Relaxed structures from a DFT study of atomic H adsorbed on Al/Rh-terminated RhAl(110) precovered with 3.0 AlCl per nm²

They can include metastable forms and reference structures, such as a clean host or a free molecule. Learned potentials proposed many of the starting structures, and made any amorphous part.

A slab (Al35Cl3HRh32), relaxed in rev-vdW-DF2 with the first 32 atoms held:
71
Lattice="10.3569 0 0 -3.4523 9.7646 0 0 0 22.5" pbc="T T F"
Rh 0.863 1.221 6
Al 3.452 1.221 6
Rh 6.042 1.221 6
Al 8.631 1.221 6
Al 0 3.662 6
Rh 2.589 3.662 6
Al 5.178 3.662 6
Rh 7.768 3.662 6
Rh -0.863 6.103 6
Al 1.726 6.103 6
Rh 4.315 6.103 6
Al 6.905 6.103 6
Al -1.726 8.544 6
Rh 0.863 8.544 6
Al 3.452 8.544 6
Rh 6.042 8.544 6
Al 0 0 8.114
Rh 2.589 0 8.114
Al 5.178 0 8.114
Rh 7.768 0 8.114
Rh -0.863 2.441 8.114
Al 1.726 2.441 8.114
Rh 4.315 2.441 8.114
Al 6.905 2.441 8.114
Al -1.726 4.882 8.114
Rh 0.863 4.882 8.114
Al 3.452 4.882 8.114
Rh 6.042 4.882 8.114
Rh -2.589 7.324 8.114
Al 0 7.324 8.114
Rh 2.589 7.324 8.114
Al 5.179 7.324 8.114
Rh 0.865 1.219 10.196
Al 3.457 1.217 10.242
Rh 6.013 1.24 10.223
Al 8.627 1.198 10.241
Al -0.004 3.671 10.243
Rh 2.603 3.658 10.227
Al 5.184 3.657 10.243
Rh 7.766 3.661 10.2
Rh -0.84 6.096 10.21
Al 1.73 6.12 10.229
Rh 4.326 6.093 10.19
Al 6.914 6.127 10.244
Al -1.747 8.528 10.242
Rh 6.041 8.543 10.185
Rh 0.851 8.552 10.194
Al 3.459 8.536 10.25
Rh 2.612 0.023 12.298
Al 1.726 2.436 12.318
Rh -0.833 2.471 12.303
Rh 6.008 4.85 12.3
Rh 2.565 7.26 12.283
Rh 7.746 7.345 12.273
Rh 4.344 9.739 12.264
Al 6.99 2.395 12.397
Rh 0.846 4.886 12.395
Al 3.435 4.892 12.354
Al 8.551 4.929 12.394
Al -0.057 7.371 12.445
Al 1.798 9.694 12.385
Al 0.016 0.016 12.509
Rh 4.335 2.427 12.489
Al 5.17 7.304 12.497
H 1.446 6.305 13.389
Al 3.366 1.038 14.31
Al -0.067 3.589 14.278
Al 5.316 3.797 14.318
Cl 3.246 0.886 16.395
Cl 0.009 3.639 16.372
Cl 5.456 3.942 16.402

A slab (Al35Cl3HRh32), relaxed in rev-vdW-DF2 with the first 32 atoms held:
71
Lattice="10.3569 0 0 -3.4523 9.7646 0 0 0 22.5" pbc="T T F"
Rh 0.863 1.221 6
Al 3.452 1.221 6
Rh 6.042 1.221 6
Al 8.631 1.221 6
Al 0 3.662 6
Rh 2.589 3.662 6
Al 5.178 3.662 6
Rh 7.768 3.662 6
Rh -0.863 6.103 6
Al 1.726 6.103 6
Rh 4.315 6.103 6
Al 6.905 6.103 6
Al -1.726 8.544 6
Rh 0.863 8.544 6
Al 3.452 8.544 6
Rh 6.042 8.544 6
Al 0 0 8.114
Rh 2.589 0 8.114
Al 5.178 0 8.114
Rh 7.768 0 8.114
Rh -0.863 2.441 8.114
Al 1.726 2.441 8.114
Rh 4.315 2.441 8.114
Al 6.905 2.441 8.114
Al -1.726 4.882 8.114
Rh 0.863 4.882 8.114
Al 3.452 4.882 8.114
Rh 6.042 4.882 8.114
Rh -2.589 7.324 8.114
Al 0 7.324 8.114
Rh 2.589 7.324 8.114
Al 5.179 7.324 8.114
Rh 0.869 1.223 10.2
Al 3.454 1.222 10.246
Rh 6.021 1.227 10.22
Al 8.638 1.217 10.241
Rh 2.612 3.64 10.219
Al 5.179 3.664 10.242
Rh 7.767 3.667 10.194
Rh -0.859 6.101 10.189
Al 1.721 6.109 10.239
Rh 4.327 6.096 10.19
Al 6.919 6.124 10.244
Al -1.741 8.52 10.244
Rh 0.852 8.554 10.194
Rh 6.027 8.552 10.192
Al 0.003 3.684 10.253
Al 3.447 8.521 10.252
Rh 2.628 0.033 12.296
Rh 7.81 0.01 12.319
Al 6.912 2.44 12.312
Rh 9.472 2.42 12.308
Rh 0.878 4.931 12.297
Al 3.431 4.902 12.349
Rh 6.022 4.864 12.303
Rh 2.574 7.271 12.289
Rh 7.761 7.298 12.269
Al 1.646 2.489 12.406
Al -0.053 7.366 12.449
Al -3.376 9.718 12.392
Al 1.804 9.702 12.405
Rh 4.309 2.441 12.483
Al 8.625 4.87 12.511
Al 5.169 7.316 12.514
H 1.404 6.371 13.387
Al 3.34 1.065 14.315
Al 8.655 1.22 14.261
Al 5.293 3.818 14.309
Cl 3.187 0.919 16.398
Cl 8.607 1.246 16.357
Cl 5.41 3.959 16.394

A slab (Al35Cl3HRh32), relaxed in rev-vdW-DF2 with the first 32 atoms held:
71
Lattice="10.3569 0 0 -3.4523 9.7646 0 0 0 22.5" pbc="T T F"
Rh 0.863 1.221 6
Al 3.452 1.221 6
Rh 6.042 1.221 6
Al 8.631 1.221 6
Al 0 3.662 6
Rh 2.589 3.662 6
Al 5.178 3.662 6
Rh 7.768 3.662 6
Rh -0.863 6.103 6
Al 1.726 6.103 6
Rh 4.315 6.103 6
Al 6.905 6.103 6
Al -1.726 8.544 6
Rh 0.863 8.544 6
Al 3.452 8.544 6
Rh 6.042 8.544 6
Al 0 0 8.114
Rh 2.589 0 8.114
Al 5.178 0 8.114
Rh 7.768 0 8.114
Rh -0.863 2.441 8.114
Al 1.726 2.441 8.114
Rh 4.315 2.441 8.114
Al 6.905 2.441 8.114
Al -1.726 4.882 8.114
Rh 0.863 4.882 8.114
Al 3.452 4.882 8.114
Rh 6.042 4.882 8.114
Rh -2.589 7.324 8.114
Al 0 7.324 8.114
Rh 2.589 7.324 8.114
Al 5.179 7.324 8.114
Rh 0.855 1.226 10.188
Al 3.47 1.23 10.241
Rh 6.046 1.218 10.187
Al 8.617 1.199 10.242
Al 5.179 3.644 10.243
Al 0.007 3.656 10.24
Rh 2.563 3.683 10.222
Rh 7.773 3.656 10.196
Rh -0.838 6.09 10.221
Al 1.726 6.104 10.248
Rh 4.31 6.103 10.198
Al 6.898 6.104 10.239
Rh 0.853 8.544 10.201
Rh 6.053 8.536 10.193
Al -1.73 8.555 10.243
Al 3.458 8.568 10.247
Rh 2.637 0.013 12.291
Rh 7.77 0.017 12.274
Rh -0.828 2.448 12.288
Rh 4.365 2.434 12.259
Al -1.721 4.878 12.315
Rh 6.072 4.904 12.306
Rh 2.549 7.295 12.298
Rh 7.724 7.304 12.312
Al 1.792 2.376 12.372
Al 3.542 4.846 12.399
Al -0.068 7.364 12.406
Al 5.101 7.362 12.393
Al 0.012 0.005 12.47
Al 6.934 2.458 12.515
Rh 0.89 4.861 12.491
Al 1.749 9.748 12.486
H 2.199 0.648 13.739
Al -0.099 3.474 14.302
Al 6.882 6.088 14.258
Al 1.85 6.244 14.317
Cl -0.214 3.314 16.386
Cl 6.958 6.082 16.353
Cl 1.995 6.385 16.401

A slab (Al35Cl3HRh32), relaxed in rev-vdW-DF2 with the first 32 atoms held:
71
Lattice="10.3569 0 0 -3.4523 9.7646 0 0 0 22.5" pbc="T T F"
Rh 0.863 1.221 6
Al 3.452 1.221 6
Rh 6.042 1.221 6
Al 8.631 1.221 6
Al 0 3.662 6
Rh 2.589 3.662 6
Al 5.178 3.662 6
Rh 7.768 3.662 6
Rh -0.863 6.103 6
Al 1.726 6.103 6
Rh 4.315 6.103 6
Al 6.905 6.103 6
Al -1.726 8.544 6
Rh 0.863 8.544 6
Al 3.452 8.544 6
Rh 6.042 8.544 6
Al 0 0 8.114
Rh 2.589 0 8.114
Al 5.178 0 8.114
Rh 7.768 0 8.114
Rh -0.863 2.441 8.114
Al 1.726 2.441 8.114
Rh 4.315 2.441 8.114
Al 6.905 2.441 8.114
Al -1.726 4.882 8.114
Rh 0.863 4.882 8.114
Al 3.452 4.882 8.114
Rh 6.042 4.882 8.114
Rh -2.589 7.324 8.114
Al 0 7.324 8.114
Rh 2.589 7.324 8.114
Al 5.179 7.324 8.114
Rh 0.859 1.215 10.198
Al 3.457 1.218 10.25
Rh 6.028 1.233 10.192
Al 8.618 1.202 10.241
Al 0.002 3.665 10.244
Rh 2.592 3.675 10.21
Rh 7.764 3.656 10.197
Rh -0.85 6.112 10.21
Al 1.734 6.111 10.23
Rh 4.323 6.091 10.195
Al -1.732 8.549 10.248
Rh 0.848 8.547 10.195
Rh 6.059 8.535 10.194
Al 5.184 3.659 10.251
Al 6.901 6.106 10.25
Al 3.453 8.546 10.251
Rh 2.61 0.021 12.324
Rh 7.782 0.02 12.259
Al 1.737 2.434 12.309
Rh 4.321 2.402 12.332
Rh -0.851 2.457 12.31
Rh 6.055 4.907 12.327
Al 8.622 4.887 12.307
Rh 2.551 7.244 12.28
Rh 7.734 7.312 12.331
Rh 0.869 4.875 12.389
Al 5.108 7.364 12.382
Al 1.79 9.706 12.378
Al 0.012 0.007 12.53
Al 6.91 2.455 12.53
Al 3.504 4.836 12.48
Al -0.063 7.365 12.464
H 1.434 6.293 13.4
Al 3.468 1.198 14.271
Al -0.052 3.578 14.27
Al 6.89 6.11 14.272
Cl 3.44 1.202 16.366
Cl -0.017 3.669 16.36
Cl 6.902 6.1 16.368

A slab (Al35Cl3HRh32), relaxed in rev-vdW-DF2 with the first 32 atoms held:
71
Lattice="10.3569 0 0 -3.4523 9.7646 0 0 0 22.5" pbc="T T F"
Rh 0.863 1.221 6
Al 3.452 1.221 6
Rh 6.042 1.221 6
Al 8.631 1.221 6
Al 0 3.662 6
Rh 2.589 3.662 6
Al 5.178 3.662 6
Rh 7.768 3.662 6
Rh -0.863 6.103 6
Al 1.726 6.103 6
Rh 4.315 6.103 6
Al 6.905 6.103 6
Al -1.726 8.544 6
Rh 0.863 8.544 6
Al 3.452 8.544 6
Rh 6.042 8.544 6
Al 0 0 8.114
Rh 2.589 0 8.114
Al 5.178 0 8.114
Rh 7.768 0 8.114
Rh -0.863 2.441 8.114
Al 1.726 2.441 8.114
Rh 4.315 2.441 8.114
Al 6.905 2.441 8.114
Al -1.726 4.882 8.114
Rh 0.863 4.882 8.114
Al 3.452 4.882 8.114
Rh 6.042 4.882 8.114
Rh -2.589 7.324 8.114
Al 0 7.324 8.114
Rh 2.589 7.324 8.114
Al 5.179 7.324 8.114
Rh 0.851 1.227 10.193
Al 3.444 1.19 10.246
Rh 6.025 1.237 10.19
Al 8.628 1.2 10.245
Al 0.004 3.656 10.24
Rh 2.593 3.661 10.195
Al 5.178 3.663 10.244
Rh 7.745 3.672 10.224
Rh -0.871 6.109 10.195
Al 1.723 6.114 10.245
Rh 4.339 6.082 10.218
Al 6.9 6.109 10.243
Rh 0.882 8.526 10.193
Rh 6.057 8.532 10.189
Al -1.709 8.565 10.247
Al 3.457 8.566 10.244
Rh 7.777 0.023 12.251
Rh -0.825 2.457 12.319
Rh 4.346 2.475 12.297
Al -1.725 4.892 12.316
Rh 0.834 4.853 12.302
Rh 7.729 7.317 12.307
Rh 2.567 7.395 12.3
Rh -0.857 9.742 12.27
Al 1.799 2.393 12.394
Al 6.975 2.404 12.415
Al 3.366 4.934 12.374
Al 5.102 7.37 12.377
Al 0.004 0.008 12.509
Al 5.168 0.035 12.482
Rh 6.017 4.896 12.469
Al -0.021 7.309 12.513
H 3.417 7.228 13.706
Al 5.041 3.537 14.308
Al 0.016 3.657 14.259
Al 6.993 6.263 14.305
Cl 4.864 3.411 16.391
Cl -0.003 3.705 16.355
Cl 7.114 6.403 16.39

A slab (Al35Cl3Rh32), relaxed in rev-vdW-DF2 with the first 32 atoms held:
70
Lattice="10.3569 0 0 -3.4523 9.7646 0 0 0 22.5" pbc="T T F"
Rh 0.863 1.221 6
Al 3.452 1.221 6
Rh 6.042 1.221 6
Al 8.631 1.221 6
Al 0 3.662 6
Rh 2.589 3.662 6
Al 5.178 3.662 6
Rh 7.768 3.662 6
Rh -0.863 6.103 6
Al 1.726 6.103 6
Rh 4.315 6.103 6
Al 6.905 6.103 6
Al -1.726 8.544 6
Rh 0.863 8.544 6
Al 3.452 8.544 6
Rh 6.042 8.544 6
Al 0 0 8.114
Rh 2.589 0 8.114
Al 5.178 0 8.114
Rh 7.768 0 8.114
Rh -0.863 2.441 8.114
Al 1.726 2.441 8.114
Rh 4.315 2.441 8.114
Al 6.905 2.441 8.114
Al -1.726 4.882 8.114
Rh 0.863 4.882 8.114
Al 3.452 4.882 8.114
Rh 6.042 4.882 8.114
Rh -2.589 7.324 8.114
Al 0 7.324 8.114
Rh 2.589 7.324 8.114
Al 5.179 7.324 8.114
Rh 0.862 1.21 10.197
Rh 6.029 1.236 10.191
Al 8.622 1.208 10.241
Al 0 3.661 10.246
Rh 2.599 3.667 10.198
Rh 7.758 3.657 10.197
Rh -0.861 6.114 10.197
Al 1.736 6.117 10.24
Rh 4.329 6.088 10.191
Al 3.453 8.544 10.249
Rh 6.06 8.537 10.191
Rh 0.845 8.552 10.19
Al 3.457 1.218 10.256
Al 5.179 3.662 10.256
Al 6.9 6.106 10.256
Al -1.726 8.544 10.256
Rh 2.617 0.009 12.333
Rh 7.788 0.028 12.252
Al 1.734 2.436 12.306
Rh 4.317 2.413 12.332
Rh -0.854 2.454 12.316
Rh 0.855 4.871 12.314
Rh 6.041 4.911 12.333
Al 8.622 4.888 12.306
Rh 2.57 7.296 12.251
Rh 7.741 7.315 12.333
Al 5.117 7.368 12.372
Al 1.789 9.721 12.372
Al 0.016 0.009 12.537
Al 6.908 2.459 12.537
Al 3.45 4.865 12.537
Al -0.015 7.315 12.538
Al 0.003 3.667 14.246
Al 3.467 1.212 14.272
Al 6.891 6.113 14.273
Cl 0.012 3.684 16.34
Cl 3.457 1.225 16.368
Cl 6.896 6.113 16.369
